Calculated properties

LAK on r2SCAN geometries run on amorphous InGaZnO4 (cooled at 3 K/ps), Ga atom (bonded to 4 O; 2.43 Å from the defect) at interstitial H (charge -1; as a hydroxyl; nearest metals Ga at 2.4 Å, In at 2.5 Å, Zn at 2.6 Å, In at 2.6 Å and Ga at 3.5 Å) (remark: such values missed their lab check; a learned potential made the glass; metals trap two of the electrons, and in HSE06 such forms are almost never as stable as charge +1; includes a lasting rearrangement of the glass) finished: ⁷¹Ga NMR quadrupolar coupling parameter C_Q = -25.0 MHz
DFT (PBEsol) run on OH-terminated α-cristobalite SiO2(101) with 4.9 single Si-OH groups per nm², band of the bend of OH bonded to Si (mixed with the Si-O stretch of OH bonded to Si; the lower in wavenumber of 2 such; 3 modes per cell) at the reacting site before the step O-H* + SiH3(NiPr2) → O-SiH3* + HNiPr2, simulation cell of 1.6 nm² (remark: not checked against measurements; rough, from few k-points) finished: IR intensity per cell summed over both in-plane directions = 250 km/mol